HSE run on CaO2 (space group C2/c), (10-1) surface, ending in O over Ca, from the bulk band edges finished: ionization energy = 6.16 eV
HSE run on 4H-SiC (space group P63mc), Cl on C's site next to interstitial F finished: binding energy (positive if they attract) (Fermi level at the valence band's top) = 0.24 eV, binding energy (positive if they attract) (Fermi level at mid-gap) = 2.12 eV, binding energy (positive if they attract) (Fermi level at the conduction band's bottom) = 0.57 eV, binding energy (positive if they attract) (between neutral defects) = 3.89 eV